When neutral O at an interstitial site in trigonal CdZn3S3Se (space group No. 156) (calculated in a cell of 32 atoms) is calculated with LDA, the calculated largest E_g near the Fermi energy is 0.742 eV and the calculated HOMO-LUMO gap is 0.742 eV.

We ran r2SCAN50 on neutral Lu on the Na site (site 1 of 2) in rhombohedral Na3LuCl6 (space group No. 148) (calculated in a cell of 30 atoms) (remark: doubtful: the moment doesn't fit the electron count, so bands are partly filled on this k-mesh) and found that its calculated largest E_g near the Fermi energy is 7.563 eV, its calculated HOMO-LUMO gap is 0.000 eV, its total spin magnetic moment of the cell is 1.5 Bohr magnetons and its max. atomic spin moment m_s is 0.688 Bohr magnetons.

We ran HSE06 on Sn substituting for Se in chalcopyrite CuAlSe2 (space group I-42d) (1 in 16) and found that its calculated largest E_g near the Fermi energy is 0.667 eV, its calculated HOMO-LUMO gap is 0.000 eV, its total spin magnetic moment of the cell is 0.000 Bohr magnetons and its max. atomic spin moment m_s is 0.000 Bohr magnetons. In the lab, undoped CuAlSe2 (I-42d) shows a band gap of 2.6 eV.

When monoclinic Ga2Si2O7 (space group No. 14) is calculated with evGW@r2SCAN, the calculated largest E_g near the Fermi energy is 7.490 eV and the calculated HOMO-LUMO gap is 7.490 eV.